DFT results

| Crystal | Case | Functional | Result |
|---|---|---|---|
| gaseous InCl3(PMe3)⁺ | doublet, in loosely held pieces, cation of: trichloro(trimethylphosphine)indium | ωB97X-D3(BJ) | shortest In–Cl interatomic distance 2.249 Å; distance between the indium and phosphorus atoms 4.052 Å |
| gaseous InCl2(NSi2H6) | name: dichloro(disilylamido)indium | ωB97X-D3(BJ) | smallest indium–chlorine internuclear separation (central atom to ligand) 2.288 Å; longest In(center)–Cl(ligand) distance 2.298 Å; distance between the indium and nitrogen atoms 1.997 Å; ∠Cl–In–Cl 119 °; minimum Cl-In-N angle 116 °; θ_max(Cl–In–N) 125 ° |